Simulation summary

hybrid DFT (HSE06) predicts that Ta4Cu3 (No. 191) has a heat of formation of 0.08 eV per atom.

hybrid DFT (HSE06) predicts that Ta2CuCS2 (P3m1) has a heat of formation of -0.86 eV per atom.

mBEEF predicts that Tl2PdHgI6 (No. 12) (remark: doubtful: it includes the strain energy of another functional's geometry) has a heat of formation of -0.58 eV per atom.

DFT (PBEsol) gives PdBaAs (P-6m2) a heat of formation of -0.95 eV per atom.

DFT (PBEsol) gives LiLaOS (P4/nmm) a heat of formation of -2.54 eV per atom.

optB86b-vdW predicts that ReIr3 (No. 194) has a heat of formation of -0.13 eV per atom.

DFT (PBEsol) predicts that Au2TiSe3 (Imm2) has a heat of formation of -0.36 eV per atom.

r2SCAN+SOC predicts that Ge2Si3C3 (No. 6) has a heat of formation of 0.26 eV per atom.

r2SCAN+rVV10+SOC predicts that CdHg2ZnTe4 (No. 115) has a heat of formation of -0.34 eV per atom.

WC predicts that ordered Cs0.5Rb0.5Br2 (No. 12) (remark: doubtful: it includes the strain energy of another functional's geometry) has a heat of formation of -1.35 eV per atom.

r2SCAN+SOC predicts that In2Ga2AsSb3 (No. 156) has a heat of formation of -0.21 eV per atom.

DFT (PBEsol) predicts that CdBiS2I (No. 12) has a heat of formation of -0.56 eV per atom.

vdW-DF2 gives ZrIn2Zn (No. 139) a heat of formation of -0.03 eV per atom.

SCAN gives Cu3Au-type HfIr3 a heat of formation of -0.93 eV per atom.

DFT (LDA) gives In5C3N (No. 186) (remark: doubtful: it includes the strain energy of another functional's geometry) a heat of formation of 0.80 eV per atom.

HSE06+D3(BJ) predicts that MgV2I6 (No. 12) has a heat of formation of -1.43 eV per atom.